Formula & Symmetry & Case & Functional & Remark & Result \\
\hline
titanium nitride (TiN) & Fm-3m, cubic & vacancy-assisted iron migration, Ti-substitutional, in a pair with V_Ti, rich limits at Δμi = 0 or zero vacancy formation energy, whichever is reached first, without other compounds & r2SCAN & this method missed its lab check; diffusion in real samples may be far faster & activation energy of diffusion with equilibrium vacancies, Ti-rich 5.39 eV; activation energy of diffusion with equilibrium vacancies, N-rich 3.18 eV \\
tantalum nitride (TaN) & P-6m2, hexagonal & vacancy-assisted titanium migration, Ta-substitutional, in a pair with V_Ta, rich limits at Δμi = 0 or zero vacancy formation energy, whichever is reached first, without other compounds & PBEsol on r2SCAN geometries & the same calculation in r2SCAN missed its lab check; a lower path may be missing; diffusion in real samples may be far faster & activation energy of diffusion with equilibrium vacancies, Ta-rich 7.24 eV; activation energy of diffusion with equilibrium vacancies, N-rich 4.57 eV \\
titanium trialuminide (TiAl3) & I4/mmm, tetragonal & vacancy-assisted copper migration, Al-substitutional, in a pair with V_Al, rich limits at Δμi = 0 or zero vacancy formation energy, whichever is reached first, without other compounds & r2SCAN & this method missed its lab check; diffusion in real samples may be far faster & activation energy of diffusion with equilibrium vacancies, Ti-rich 3.12 eV; activation energy of diffusion with equilibrium vacancies, Al-rich 3.69 eV \\
tungsten disilicide (WSi2) & I4/mmm, tetragonal & vacancy-assisted copper migration, W-substitutional, in a pair with V_W, rich limits at Δμi = 0 or zero vacancy formation energy, whichever is reached first, without other compounds & optB86b-vdW on r2SCAN geometries & the same calculation in r2SCAN missed its lab check; may not be converged with the cell's size; an upper bound; diffusion in real samples may be far faster & activation energy of diffusion with equilibrium vacancies, W-rich 9.17 eV; activation energy of diffusion with equilibrium vacancies, Si-rich 8.25 eV \\